Q: What does AM05 give for Al_Si in LaIrSiN (P4/nmm, No. 129) (1 in 8)?
A: The density of states within about 0.4 eV of the Fermi level is 0.342 states/eV per atom.

Q: What does r²SCAN give for La2Pd2Pb (P4/mbm, No. 127)?
A: The density of states within about 0.4 eV of the Fermi level is 0.554 states/eV per atom.

Task: estimate the HSE12s result for Y8P3Se4S (R-3m, No. 166).
Answer: density of states within about 0.4 eV of the Fermi level 0.301 states/eV per atom

Task: estimate the LDA result for Sr4Cu3AgZn2 (Cm, No. 8).
Answer: density of states within about 0.4 eV of the Fermi level 0.562 states/eV per atom and energy of mixing from Sr2Cu2Zn and Sr2Ag2Zn in the Immm structure 5.531 meV/atom

Task: estimate the HISS result for Au_Cu (site 2 of 3) in TiCu3Zn4 (P4/mmm, No. 123) (1 in 12) (remark: doubtful: the cells may be in different spin or electronic states, so their differences needn't come from the stated change).
Answer: density of states within about 0.4 eV of the Fermi level 0.335 states/eV per atom

Q: What does SOGGA11 give for Y5Sb3 (P63/mcm, No. 193)?
A: The density of states within about 0.4 eV of the Fermi level is 0.827 states/eV per atom.

Q: What does HSE06 give for Rh3IrGe4 (Pm, No. 6)?
A: The density of states within about 0.4 eV of the Fermi level is 0.360 states/eV per atom.

Q: What does r²SCAN give for Sc3NiAu2 (P-3m1, No. 164)?
A: The density of states within about 0.4 eV of the Fermi level is 0.688 states/eV per atom.

Q: What does rMS-RPBEl give for MnNiN2 (I-42d)?
A: The density of states within about 0.4 eV of the Fermi level is 0.688 states/eV per atom.

Q: What does LDA give for neutral Pt_Ta in TaPtS2Se2 (P3m1, No. 156) (24-atom cell)?
A: The density of states within about 0.4 eV of the Fermi level is 0.297 states/eV per atom.

Q: What does r2SCAN+rVV10 give for Ge substituting for Ga (next to 6 Cr, 4 Ga and 4 Mn) in Cr3MnGa2 (P4mm) (1 in 8)?
A: The density of states within about 0.4 eV of the Fermi level is 0.724 states/eV per atom.

Task: estimate the HSE06 result for Pb_Ti (14-fold site) in Ti (P6/mmm, No. 191) (1 in 36) (remark: doubtful: the average over energy may be far from the value at the Fermi level itself, and can even change the other way).
Answer: density of states within about 0.4 eV of the Fermi level 0.641 states/eV per atom

Task: estimate the HISS result for SrAg2Al2 (P4/nmm, No. 129).
Answer: density of states within about 0.4 eV of the Fermi level 0.435 states/eV per atom

Task: estimate the HSE06 result for Ni_Au in Au2Cu3 (P4/m, No. 83) (1 in 12).
Answer: density of states within about 0.4 eV of the Fermi level 0.216 states/eV per atom

Task: estimate the WC result for In (P4132, No. 213).
Answer: density of states within about 0.4 eV of the Fermi level 0.428 states/eV per atom

Task: estimate the r2SCAN+SOC result for a vanadium substitutional on Nb in Nb6RhAu (Pm-3, No. 200) (1 in 24).
Answer: density of states within about 0.4 eV of the Fermi level 0.976 states/eV per atom

Task: estimate the r2SCAN+D3(BJ) result for quadruple perovskite AgCu3V4O12 (remark: doubtful: a missing or small moment may come from starting with too little spin, or none).
Answer: density of states within about 0.4 eV of the Fermi level 0.376 states/eV per atom

Task: estimate the HSE06 result for neutral Vac_La (next to 2 As, 3 S and 1 Se) in ordered La3AsSe0.5S1.5 (C2/m, No. 12) (36-atom cell).
Answer: density of states within about 0.4 eV of the Fermi level 0.306 states/eV per atom

Task: estimate the AM05 result for ordered Ta1.75Nb1.25Cr (P-43m, No. 215).
Answer: density of states within about 0.4 eV of the Fermi level 1.249 states/eV per atom

Q: What does r²SCAN give for Pd5PbBi (P4/mmm)?
A: The density of states within about 0.4 eV of the Fermi level is 0.360 states/eV per atom.

Task: estimate the TM result for a neutral Ne interstitial in BaAu6Si8 (R-3) (30-atom cell).
Answer: density of states within about 0.4 eV of the Fermi level 0.334 states/eV per atom

Task: estimate the r2SCAN+rVV10 result for Fe8Co7Ni (I4/mmm).
Answer: density of states within about 0.4 eV of the Fermi level 0.579 states/eV per atom, spin polarisation near the Fermi level -54.18 % and largest spin moment on one atom 3.111 μB

Task: estimate the PBEsol result for W_Ti (site 3 of 3) in MgTi5N6 (C2/m, No. 12) (1 in 15).
Answer: density of states within about 0.4 eV of the Fermi level 0.309 states/eV per atom

Q: What does MS2 give for neutral Rh_Ni in RhPtNi2Ge2 (P4mm, No. 99) (24-atom cell)?
A: The density of states within about 0.4 eV of the Fermi level is 0.525 states/eV per atom.